Calculated properties

Rh(EtCp)(COD)/purge/H2O/purge recipe for thermal ALD of Rh on Rh(211), doses: 10 Pa for 2 s then 100 Pa for 10 s, with 5 s purges, cod: 1,5-cyclooctadiene; a mean-field microkinetic model on r2SCAN+rVV10//rev-vdW-DF2 (worse than guessing on published processes) (remark: this model missed its lab check; every site acts as a step edge in the model; the precursor already loosens a ligand as it lands; the model has no sink for the precursor's carbon, so any that stays limits growth; the slab's lower magnetic state isn't used; self-limited growth); net Rh growth per cycle (300 °C): 1.4 atoms/nm²; net Rh growth per cycle (400 °C): 1.3 atoms/nm²
theta-Al2O3, pair made of magnesium substituting for aluminum and a missing oxygen atom (Mg_Al–V_O), charge-state-specific ground-state geometry; DD-r2SCAN (remark: not checked against measurements); relaxation volume (charge -1, Fermi level at the valence band top): 2.5 Å³; relaxation volume (charge -1, Fermi level at the conduction band bottom): -4.8 Å³; slope of the formation energy with tensile biaxial strain in the (001) plane (charge -1, Fermi level at the valence band top): -27 meV/%; slope of the formation energy with tensile strain under uniaxial stress along [100] (charge -1, Fermi level at the valence band top): -22 meV/%